geikielite (MgTiO3) [R-3]
functional: the Bethe-Salpeter equation (on r²SCAN's bands)
binding energy of the lowest singlet exciton by the Bethe-Salpeter equation: 1.122 eV
height of the first bright exciton above the lowest singlet: 16 meV
separation of the lowest singlet from the first that isn't dark: 16 meV
total oscillator strength of the first bright exciton: 2.37 per nm³
best-polarised oscillator strength of the first bright exciton: 3.6 per nm³
height of the lowest singlet exciton above the lowest triplet: 238.3 meV

SnMg₂Cl₆ [P-31m]
functional: the Bethe-Salpeter equation (on r²SCAN's bands)
binding energy of the lowest singlet exciton by the Bethe-Salpeter equation: 0.856 eV
height of the first bright exciton above the lowest singlet: 0.000 meV
total oscillator strength of the first bright exciton: 0.46 per nm³
best-polarised oscillator strength of the first bright exciton: 1.4 per nm³
height of the lowest singlet exciton above the lowest triplet: 1114.3 meV